Formula; Space group; System; Method; Remark; Result
(110) face of bare tungsten; -; ordered monolayer of the sulfonic acid C4H10O3S (R-SO3H → RSO3* + ½ H2, R = butyl), 4.04 molecules/nm², 2 per cell; optB88-vdW on rev-vdW-DF2 geometries; "this kind of calculation missed its lab check; such changes were mostly too negative; noisy by about 0.05 eV"; change in work function after coating (Δφ) -3.28 eV
hydroxylated α-Al2O3(0001) surface with 15.3 bridging OH groups per nm²; -; "I atom (bonded to Zr; accepting 2 H bonds from O; one of 4 alike) of intact adsorbed ZrI4, θ = 0.73 nm⁻²"; r2SCAN ΔSCF on r2SCAN+rVV10 geometries; its lab check passed, but had no case like this; I 3d5/2 XPS peak position on a binding-energy scale zeroed at the adsorbate-free surface's vacuum level and calibrated with one measured line 622.86 eV
Ga,Ta-codoped polar orthorhombic Hf0.5Zr0.5O2 (Pca2₁) with 12.5% Ga and 12.5% Ta on the cation sites; -; σ = 0, Hf12Zr12Ga4Ta4O64 SQS (one configuration), monodomain, direction 1 = longest axis, direction 3 = +P defined from the fluorite structure; r2SCAN+rVV10; not checked against measurements; "stiffness coefficient C44 76 GPa; stiffness coefficient C55 67 GPa; stiffness coefficient C66 104 GPa"
Hf(BH4)4(s); -; hypothetical molecular crystal isostructural with the Zr analogue, space group P-43m, 1 f.u. per primitive cell; PBE0-D4//rev-vdW-DF2; "the same calculation in rev-vdW-DF2 missed its lab check on differences between like compounds; melting and decomposition are ignored; the crystal has an imaginary mode"; "log₁₀(P_sat/Pa) at -25 °C 3.3; log₁₀(P_sat/Pa) at 25 °C 5.0; log₁₀(P_sat/Pa) at 75 °C 6.1; sublimation point at 1 Torr 222 K"
gas-phase reaction ZnMe(NMe2) → ZnHMe + MeN=CH2; -; -; r2SCAN-D4//PBE0-D3(BJ); not checked against measurements; enthalpy of reaction at 298 K 107.4 kJ mol⁻¹
glassy Y2Si2O7; -; reaction Si-O + H2O → Si-OH + H-O of one molecule with one Si-O bond, single site chosen for a low-energy product: bond length 1.7 Å, Si under attack bound to 4 O, departing O bound to 2 Si and 1 Y with angles of 128° and 139° to that bond; PBE0-D3(BJ) on r2SCAN+rVV10 geometries; a learned potential made the glass; "calculated band gap at Γ of the host cell before the molecule is added 6.87 eV; calculated cell bandgap at the Γ point with the molecule adjacent, prior to reaction 6.84 eV; calculated cell bandgap at the Γ point after the reaction 6.77 eV"
elementary step CoI2* → CoI* + I* at the Al/Co-terminated (110) surface of CoAl; -; -; rev-vdW-DF2; "this method puts whole depositions too far uphill; the program warned about an electronic state"; ΔE of reaction with adsorbates at infinite separation -0.15 eV
tetragonal (P42/nmc) Hf0.5Zr0.5O2 with Ga on 6.25% of the cation sites and compensating vacancies on 1.56% of the O sites; -; clamped to the polar phase's (111) plane at +3% biaxial strain, in its own lowest orientation, one quasi-random Hf15Zr15Ga2O63 cell; r2SCAN+rVV10; the tetragonal cell is distorted, and is tetragonal only on average; "volume per cation site 34.03 Å^3; in-plane film stress, averaged over the two in-plane directions (tensile > 0) 3.8 GPa"
La,Nb-codoped polar orthorhombic HfO2 (Pca2₁) with 3.12% La and 3.12% Nb on the cation sites; -; σ = 0, Hf30LaNbO64 SQS (one configuration), monodomain, direction 1 = longest axis, direction 3 = +P defined from the fluorite structure; LDA; not checked against measurements; "stiffness coefficient C11 409 GPa; stiffness coefficient C22 409 GPa; stiffness coefficient C33 385 GPa; stiffness coefficient C23 140 GPa; stiffness coefficient C13 130 GPa; stiffness coefficient C12 168 GPa"
electron-induced dipolar dissociation of gaseous LaCl2(SH) into Cl⁻ and LaCl(SH)⁺; -; -; CCSD(T)//ωB97X-D3(BJ); not checked against measurements; thermodynamic energy threshold E_thr at 0 K 7.54 eV
α-gallium oxide; R-3c; hydrogen at an interstitial site, charge +1, defect conc. 1E20 cm-3, w/o free-carrier scattering; r2SCAN + T-matrix and Boltzmann transport; "this method missed its lab check on dopants that give free carriers; the defect's scattering is probably a little low"; "avg. phonon-defect scattering rate (ΔIFC only, f = 1.5 THz) 0.64 ns⁻¹; avg. phonon-defect scattering rate (ΔIFC only, f = 2 THz) 2.4 ns⁻¹; avg. phonon-defect scattering rate (ΔIFC only, f = 3 THz) 27 ns⁻¹; avg. phonon-defect scattering rate (ΔIFC only, f = 4 THz) 47 ns⁻¹; avg. phonon-defect scattering rate (ΔIFC only, f = 6 THz) 39 ns⁻¹; avg. phonon-defect scattering rate (ΔIFC only, f = 8 THz) 79 ns⁻¹"
decomposition of surface-bound C2H2 to surface-bound CHC and hydrogen adatom on Ru(10-15); -; -; rev-vdW-DF2; this method missed its lab check; "forward activation barrier from the adsorbed reactant 0.15 eV; ETS relative to the gas-phase reactant -3.18 eV"
nitrided 4H-SiC/SiO2 stack with (0001) and (000-1) interfaces; -; "C atom (bonded to 4 Si at 1.87 to 1.89 Å; 6.4 Å into the 4H-SiC from the interface at the Si face (0001) of 4H-SiC) in a stack"; HSE06 ΔSCF; "atoms' shifts narrowly missed their lab check; one small model of the interface"; C 1s core-level shift with respect to the mean binding energy in the 4H-SiC interior -0.03 eV
hydrogen-terminated germanium (100)-(2×1) with one hydrogen atom at each end of every dimer; -; "gain peak (mostly the rock of CH3 bonded to N; the highest in wavenumber of 3 such) in the infrared difference spectrum (after less before, reacting groups only, field normal to the surface, 20 cm-1 line width) of the step Ge-H* + Hf(NMe2)4 → Ge-Hf(NMe2)3* + HNMe2, cell area 1.3 nm²"; r2SCAN+rVV10; "not checked against measurements; this method's intensities are noisy on Si and Ge, and weak ones by twofold or more; the product may have lower forms"; increase in IIR per cell, reported as one line of the same peak amplitude 16 km/mol
gas-phase reaction Si(NEt2)(OMe)3 → SiH(OMe)3 + EtN=CHMe; -; -; ωB97M-V//PBE0-D3(BJ); not checked against measurements; "HTS − H_reactants at 298 K, single step 300.9 kJ mol⁻¹; one-step Gibbs energy of the transition state relative to the reactants at 298 K and 1 bar 308 kJ mol⁻¹; one-step Gibbs energy of the transition state relative to the reactants at 500 K and 1 bar 310 kJ mol⁻¹; one-step Gibbs energy of the transition state relative to the reactants at 700 K and 1 bar 312 kJ mol⁻¹"
interstitial O in non-crystalline In-Zn oxide of metal ratio In:Zn = 1:5; -; at a site where it relaxes in charge state 0 to a peroxide ion, with O–Zn bonds of 1.99, 2.01 and 2.30 Å on one O and 1.96 and 2.05 Å on the other; HISS; "a learned potential made the glass; not checked against measurements, and a related check on crystals missed; one site in one model"; "(0/2−) thermodynamic transition level below the conduction band edge 0.75 eV; (0/2−) thermodynamic transition level above the valence band edge 2.06 eV"
N(Ga)2(Al) dangling-bond defect near the interfaces of Si3N4 with the polar faces of Al0.25Ga0.75N; -; 0.9 Å into the Al0.25Ga0.75N from interface 2, the N face, (000-1), of Al0.25Ga0.75N against Si3N4, total charge 0, reaction: N• + H2 → N-H + H; HSE06; "one path at one site in one model; the released atom ends up bonded, not free; an end point may not be fully relaxed; more than one step, with one saddle converged; not checked against measurements"; activation energy of the forward reaction 0.25 eV
gas-phase dissociative electron attachment e⁻ + BMe2(OCH2CF3) → BMe2 + OCH2CF3⁻; -; -; r2SCAN-D4//ωB97X-D3(BJ); not checked against measurements; thermodynamic energy threshold E_thr at 0 K 3.19 eV
Mn impurity at the Σ9 (114)[1-10] symmetric tilt grain boundary in body-centered cubic Mo; -; substituted for the most compressed Mo atom, one solute atom per 0.84 nm² of grain boundary; r2SCAN; this method missed its lab check; E_seg vs. substitutional solute in bulk Mo (E_seg < 0: segregation favored) -0.61 eV
amorphous InGaZnO4 (cooled at 270 K/ps); -; "O atom (bonded to 1 In, 1 Ga and 1 Zn; 2.61 Å from the defect) at an O vacancy holding one H (charge +1; as H on metal; the missing O was bonded to 1 In, 1 Ga and 1 Zn; nearest metals Ga at 1.8 Å, Zn at 1.9 Å, In at 2.2 Å, Zn at 3.2 Å and Ga at 3.2 Å)"; r2SCAN; "not checked against measurements; a learned potential made the glass; without the cell's charged background, about 0.2 eV higher per unit of positive charge; with the core hole its sign may differ"; "O 1s binding energy shift in the initial-state approximation, relative to the O mean in the pristine film -0.10 eV; defect-induced initial-state shift in the O 1s binding energy of the same atom 0.44 eV"
a 6-atom Mo cluster on bare MgO(100); -; unreacted with the surface; rev-vdW-DF2; "the same calculation in r2SCAN+rVV10 missed its lab check; the flat form isn't level"; energy of the heaped or upright form less the flat-lying form -1.67 eV
formation of TaF4 and HF from TaF5 and a free H atom via gas-phase abstraction; -; -; ωB97X-D3(BJ); -; "entropy change from separated reactants to the transition state on the doublet potential energy surface at 298 K and 1 bar -89.2 J/(mol K); ZPVE term in the enthalpy barrier for the doublet channel with respect to infinitely separated reactants 11.6 kJ mol⁻¹"
tetragonal HfO2:C (P42/nmc, C at 3.12% of cations); -; zero pressure, one Hf31CO64 SQS; r2SCAN+rVV10; the tetragonal cell is distorted, and is tetragonal only on average; "density 10.256 g/cm^3; ω_eff of the polar phonons 256 cm^-1"
H3PO4-assisted Si-Ge hydrolysis step in aqueous etching of SiGe (modeled by the SiH2(GeH3)-GeH3 cluster); -; 3 additional explicit water molecules, 1 M etchant, direct pathway without adduct formation; ωB97M-V/SMD//B3LYP-D4; "this method missed its lab check; the change with temperature is unreliable; ωB97M-V's barriers for Ge and SiGe are far above those from measured etch rates"; "effective activation Gibbs energy at 80 °C (maximum rise above the lowest preceding minimum, reactants included) 143.6 kJ mol⁻¹; log10 k (Eyring, per bond, k in s⁻¹, 80 °C, 1 M etchant) -8.4; effective activation Gibbs energy at 160 °C (maximum rise above the lowest preceding minimum, reactants included) 158.9 kJ mol⁻¹; log10 k (Eyring, per bond, k in s⁻¹, 160 °C, 1 M etchant) -6.2"
HfZrO4; Pc; Y on Hf's site, net spin 2 μB at charge +1 and 1 μB at charge 0, in a metastable form at charge 0; HISS; "the same atoms are lower as another defect; the carrier changes its orbital on the way; the host also self-traps holes; from an extrapolated curve; such barriers missed their lab check, and real ones can be far lower"; classical hole capture barrier at charge 0 from the configuration coordinate diagram 0.03 eV
reaction BF(NH2)(g) + e⁻ → BF⁺(g) + NH2⁻(g) + e⁻; -; -; r2SCAN-D4//ωB97X-D3(BJ); not checked against measurements; thermodynamic energy threshold E_thr at 0 K 13.80 eV
zinc-blende SiGe; F-43m; vacancy of Ge next to interstitial F, an ordered alloy, net spin 2 μB at charge -1 and 1 μB at charge -2; HISS; "the spin is unsure; this method missed its lab check"; "(−/2−) thermodynamic transition level above the valence band edge 1.28 eV; (−/2−) thermodynamic transition level below the conduction band edge 0.07 eV"
breaking of the Ge-H bond by aqueous OH⁻ in germanium modeled as the cluster GeH(GeH3)2-H; -; 6 additional explicit water molecules, 1 M etchant, direct pathway without adduct formation; ωB97M-V/SMD//B3LYP-D4; "this method missed its lab check; no saddle was found, so a constrained structure stands in for it"; electronic energy of the first transition state relative to the separated reactants (Ge-O forms and Ge-H breaks) 70.3 kJ/mol
gaseous dicarbonyl(cyclopentadienyl)(ethyl)ruthenium (RuCpEt(CO)2); -; C atom (bonded to 3 H and C), free molecule; r2SCAN+rVV10; -; "shortest C–H bond length 1.09 Å; d_max(C–H) 1.10 Å; d(C–C) 1.52 Å"
monoclinic HfO2; P21/c; interstitial Ir, net spin 0 μB at charge +3 and 1 μB at charge +2; DD-r2SCAN; "a lower electronic state was found; such barriers missed their lab check, and real ones can be far lower"; Marcus-theory energy barrier to electron capture, initial charge +3 0.45 eV
gas-phase dissociative ionization e⁻ + BMe2(NH2) → BMe2⁺ + NH2 + 2 e⁻; -; -; ωB97M-V//ωB97X-D3(BJ); not checked against measurements; thermodynamic energy threshold E_thr at 0 K 11.74 eV
borosilicate glass with four B to 15 Si (modelled as Si30B8O72); -; reaction B-O + NH3 → B-NH2 + H-O of one molecule with one B-O bond, at one 1.37 Å bond picked for a low transition state, with the attacked B bonded to 3 O, and the leaving O to 1 B and 1 Si at an angle of 124° to the bond; PBE0-D3(BJ) on r2SCAN+rVV10 geometries; "not checked against measurements; the glass is a bond-switching model"; initial-state energy (molecule next to the bond) referenced to the free gas and the bare glass -1.07 eV